Calculated properties

- MnCoGe in Pnma, (001) surface, 3.5 Å film: PBEsol density of states within about 0.2 eV of the Fermi level 1.001 states/eV per atom, spin polarisation near the Fermi level -47.91 %, largest spin moment on one atom 3.175 μB